{"compound": "triclinic Ag2TaAsO6", "space_group": "#2", "method": "DFT (PBEsol)", "ΔHf [eV/atom]": -1.44}
{"compound": "In3GaAsSb3", "space_group": "R3m", "method": "DFT (r2SCAN)", "ΔHf [eV/atom]": -0.25}